| crystal | case | method | remark | activation energy of the vacancy hop relative to Ir's own (barrier difference less binding) [eV] |
|---|---|---|---|---|
| Be_Ir in a-Ir45Ta55 | mean over sites | RPBE on r²SCAN geometries | the same calculation in r2SCAN missed its lab check; a learned potential made the glass; only 2 sites gave a value; sites were chosen for an easy hop of the host's atom | 0.35 |